Calculated properties

crystal, symmetry, theory, remark, result
ZnBeGeSiN4, Pc, hybrid DFT (HSE06), -, calculated E_g^dir 5.02 eV; density ρ 4.92 g/cm3
Ta3AlSi5, "C2, #5", DFT (r2SCAN), -, mean energy for a set of vacant lattice sites 2.60 eV
CdIn39Bi39O(001) slab, "Pm, #6", RPBE, -, RPBE adsorption energy of H -0.53 eV; E_ads of OH (RPBE) 0.33 eV; RPBE adsorption energy difference ΔE_H − ΔE_OH -0.87 eV
KPb4(AsO4)3, "P63, #173", r2SCAN+rVV10, -, net magnetic moment μ 0.00 μB/atom
FeGe16Si6O44(PO4), "C2, #5", HSEsol, the magnetic order is undecided, maximum local moment m_max 3.83 Bohr magnetons; J_s 0.06 T
orthorhombic BeSiN2, Pna21, hybrid DFT (HSE06), -, calculated E_g 6.49 eV
SrGeF6, R-3, DD-r2SCANH with spin-orbit coupling, -, energy by which the lowest direct gap exceeds the band gap with the DD-r2SCANH functional 0.00 eV
Sr16CuCo7Mo8O48, "P-1, #2", r2SCAN+U, -, density ρ 5.72 g/cm3; energy relative to competing phases 6 meV atom⁻¹
Ba3Ca4H12Br2, "P-6, #174", DFT (r2SCAN), -, elastic shear modulus 25 GPa; elastic modulus (E) 62 GPa
LaAl3O6, "C2/c, #15", "HSE06 (on a learned potential's structures, which DFT didn't relax again where its forces were small, with any size correction from that potential's own relaxations, and in HSE06's lattice)", -, lowest barrier to long-range interstitial Cu migration with the HSE06 hybrid functional 0.82 eV
CaO2, "I4/mcm, #140", r2SCAN+rVV10, -, net magnetic moment μ 0.00 μB/atom
AgMn12Se12At, "P1, #1", hybrid DFT (HSE06), -, density ρ 4.61 g/cm3; energy relative to competing phases 42 meV atom⁻¹